Task: estimate the PBE result for GaTeCl (Pnnm).
Answer: net magnetic moment 0.00 μB/atom

Q: What does r²SCAN+rVV10 give for BiCs2F6Tl (Fm-3m)?
A: The net magnetic moment is 0.00 μB/atom.

Task: estimate the PBE+D3 result for AsF9S (P6_3).
Answer: net magnetic moment 0.00 μB/atom

Q: What does PBE give for PbNi(SeO3)2 (Cmc21)?
A: The net magnetic moment is 0.00 μB/atom.

Q: What does r²SCAN+rVV10 give for H2O2 (P4_12_12)?
A: The net magnetic moment is 0.00 μB/atom.

Task: estimate the r2SCAN result for In2O12Sc4Te (P1).
Answer: net magnetic moment 0.00 μB/atom

Task: estimate the r²SCAN+U+rVV10 result for Cr2H3O6V (P2_12_12_1).
Answer: net magnetic moment 0.00 μB/atom

Q: What does r2SCAN give for CsGaPdSe3 (Cmcm)?
A: The net magnetic moment is 0.00 μB/atom.

Q: What does r2SCAN give for NiSc (Pm-3m)?
A: The net magnetic moment is 0.00 μB/atom.

Q: What does r2SCAN give for Bi2O3S2Sr2 (C2)?
A: The net magnetic moment is 0.00 μB/atom.

Q: What does r²SCAN+D3 give for AsF7RbSb (P2_1)?
A: The net magnetic moment is 0.00 μB/atom.

Q: What does r2SCAN give for RbS2Sb (R-3m)?
A: The net magnetic moment is 0.00 μB/atom.

Q: What does r²SCANh give for Cl4Cs2FNbO (I4mm)?
A: The net magnetic moment is 0.00 μB/atom.

Task: estimate the r²SCAN+rVV10 result for Na4CrSe2Br3 (P63/mmc) (remark: the magnetic order is undecided).
Answer: net magnetic moment 0.30 μB/atom

Q: What does r2SCAN give for CoRhSe4 (P2/m)?
A: The net magnetic moment is 0.29 μB/atom.

Task: estimate the r²SCAN+rVV10 result for K3S4Ti (C2/m).
Answer: net magnetic moment 0.00 μB/atom

Task: estimate the r2SCAN result for AlCu4Gd (Cmmm).
Answer: net magnetic moment 0.00 μB/atom

Task: estimate the LDA result for Hf9PtRe3Si (P6_3/mmc).
Answer: net magnetic moment 0.00 μB/atom

Task: estimate the r²SCAN+rVV10 result for Bi2I2MoO5 (Amm2).
Answer: net magnetic moment 0.00 μB/atom

Task: estimate the r²SCAN+rVV10 result for AsCa3Cl2H (P4/mmm).
Answer: net magnetic moment 0.00 μB/atom

Task: estimate the r2SCAN result for CuLiO4Rb4 (C2/m).
Answer: net magnetic moment 0.00 μB/atom

Task: estimate the r²SCAN+D4 result for NHS2O4F2 (P21).
Answer: net magnetic moment 0.00 μB/atom

Q: What does r²SCAN+rVV10 give for PbC6ClF (P1)?
A: The net magnetic moment is 0.00 μB/atom.

Q: What does PBE give for AsSe3Tl3 (R3m)?
A: The net magnetic moment is 0.00 μB/atom.